With HISS, we obtain for Be on Zr's site in monoclinic ZrO2 (P21/c) (net spin 1 μB at charge -1 and 0 μB at charge -2) (remark: it has rearranged away from the named sites; one charge is never the lowest (negative U); the host also self-traps holes; such barriers missed their lab check, and real ones can be far lower) a Marcus barrier for valence-band hole capture by the -2 charge state of 0.00 eV.